Computed values

When a single Ir adatom at a close-packed step of Ag(100) is calculated with transition-state theory on RPBE with r2SCAN+rVV10's prefactor (remark: the same calculation in r2SCAN+rVV10 missed its lab check on barriers; the adatom is metastable, as it's lower once it enters or rearranges the surface), the rate per path of hopping on the terrace (25 °C) is 1.8e-06 s⁻¹, the rate per path of hopping on the terrace (100 °C) is 0.0085 s⁻¹, the rate per path of hopping on the terrace (250 °C) is 130 s⁻¹ and the rate per path of hopping on the terrace (400 °C) is 27000 s⁻¹. We ran transition-state theory on RPBE on a single Ag adatom at a close-packed step of Ni(100) (remark: the same calculation in r2SCAN+rVV10 missed its lab check on barriers) and found that its rate per path of hopping on the terrace (25 °C) is 9.1e+06 s⁻¹, its rate per path of hopping on the terrace (100 °C) is 1.1e+08 s⁻¹, its rate per path of hopping on the terrace (250 °C) is 1.8e+09 s⁻¹ and its rate per path of hopping on the terrace (400 °C) is 8.4e+09 s⁻¹. When an isolated Mo adatom at the A-type step (square microfacet) of Pd(111) is calculated with transition-state theory on PBEsol (remark: the same calculation in r2SCAN+rVV10 missed its lab check on barriers; the adatom is metastable, as it's lower once it enters or rearranges the surface; functionals disagree on its spin; the prefactor is assumed, and may be tenfold off; only a scale, as the barrier is under 3 kT), the rate per path of hopping on the terrace (25 °C) is 4.6e+11 s⁻¹, the rate per path of hopping on the terrace (100 °C) is 7.3e+11 s⁻¹, the rate per path of hopping on the terrace (250 °C) is 1.2e+12 s⁻¹ and the rate per path of hopping on the terrace (400 °C) is 1.6e+12 s⁻¹. We ran transition-state theory on PBEsol with r2SCAN+rVV10's prefactor on a single W adatom at a close-packed step of Ir(100) (remark: the same calculation in r2SCAN+rVV10 missed its lab check on barriers; the adatom is metastable, as it's lower once it enters or rearranges the surface) and found that its rate per path of hopping on the terrace (25 °C) is 5.3e-17 s⁻¹, its rate per path of hopping on the terrace (100 °C) is 3.1e-11 s⁻¹, its rate per path of hopping on the terrace (250 °C) is 0.00011 s⁻¹ and its rate per path of hopping on the terrace (400 °C) is 0.49 s⁻¹.